Calculated properties

CuBr3 (space group P-1) | r2SCAN+rVV10 | Q_LSP (−ε′/ε″) at 633 nm: 0.24 | percentage of solar radiation absorbed by an opaque slab: 66 % | fraction of daylight transmitted by a 10-nm-thick film: 60 % | spectral width of the hyperbolic regime: 0.51 eV | average imaginary part of the interband relative permittivity (800–2500 nm): 16